First-principles data

Q: What does r2SCAN+rVV10 on r2SCAN geometries give for cleavage fracture on (100) planes in GaNi (Pm-3m) (cut between atomic planes 1.44 Å apart, with Ga outermost on one side and Ni on the other) (remark: not checked against measurements; r2SCAN probably overstates the clean faces' magnetism)?
A: The Griffith work of fracture after relaxation in a 1×1 in-plane cell (both fracture surfaces together) is 4.70 J m-2, the unrelaxed work of separation (both surfaces combined) is 4.93 J m-2 and the peak cohesive stress in unrelaxed cleavage, approximated by the stress at r2SCAN's peak-stress opening is 25.7 GPa.

Q: What does r2SCAN+rVV10 on r2SCAN geometries give for brittle cleavage along a (111) sheet of V solutes occupying Rh lattice sites in Rh (Fm-3m) (4.0 V per nm² or 1 per 4 primitive cells of the plane, neutral cell, cut between atomic planes 2.19 Å apart) (remark: not checked against measurements; r2SCAN probably overstates the clean faces' magnetism)?
A: The Griffith work of fracture after relaxation (both fracture surfaces together) is 5.57 J m-2.

Task: estimate the r²SCAN result for cleavage fracture on (110) planes in Au (Fm-3m) (cut between atomic planes 1.46 Å apart) (remark: not checked against measurements).
Answer: Griffith work of fracture after relaxation in a 1×1 in-plane cell (both fracture surfaces together) 2.18 J m-2, unrelaxed work of separation (both surfaces combined) 2.31 J m-2, peak tensile stress in unrelaxed cleavage 13.8 GPa, displacement jump at peak traction 0.6 angstrom and ideal work of separation per severed bond (no relaxation) 0.29 eV

Q: What does r2SCAN+rVV10 on r2SCAN geometries give for cleavage fracture on (100) planes in Al3V (I4/mmm) (D022 structure, cut between atomic planes 1.87 Å apart, with V and Al outermost on both sides) (remark: not checked against measurements; r2SCAN probably overstates the clean faces' magnetism)?
A: The Griffith work of fracture after relaxation in a 1×1 in-plane cell (both fracture surfaces together) is 4.41 J m-2, the unrelaxed work of separation (both surfaces combined) is 4.48 J m-2 and the peak cohesive stress in unrelaxed cleavage, approximated by the stress at r2SCAN's peak-stress opening is 29.6 GPa.

Q: What does r2SCAN+rVV10 on r2SCAN geometries give for brittle cleavage along a (100) sheet of Li solutes occupying Cu lattice sites in Cu (Fm-3m) (3.92 Li per nm² or 1 per 4 primitive cells of the plane, neutral cell, cut between atomic planes 1.79 Å apart) (remark: not checked against measurements)?
A: The Griffith work of fracture after relaxation (both fracture surfaces together) is 3.61 J m-2.